Calculated properties

[r2SCAN+rVV10] vacancy of W in free-standing monolayer WSe2 (2H) under 2% biaxial compression (remark: not checked against measurements): neutral defect formation energy referenced to bcc W = 5.59 eV, formation energy at q = 0 under tungsten-rich conditions = 5.59 eV, formation energy at q = 0 under selenium-rich conditions = 4.01 eV
[r2SCAN+rVV10] CN on S's site in free-standing monolayer 2H-WS2 (remark: a lower bound, as the guest's own compounds aren't counted; not checked against measurements): ΔH_f of the neutral defect, W-rich, C referenced to graphite and N to N₂ gas = 2.49 eV, ΔH_f of the neutral defect, S-rich, C referenced to graphite and N to N₂ gas = 3.77 eV
[r2SCAN+rVV10] Sb on Se's site in free-standing monolayer 2H-MoSe2 (remark: not checked against measurements): charge-neutral formation energy, solid Sb and solid Se references = 2.17 eV
[HSE06] tellurium atom replacing sulfur in a free-standing 2H-MoS₂ monolayer (remark: a lower bound, as the guest's own compounds aren't counted; not checked against measurements): ΔH_f(q = 0), Mo-rich, Te referenced to its elemental solid = -0.42 eV, ΔH_f(q = 0), S-rich, Te referenced to its elemental solid = 1.04 eV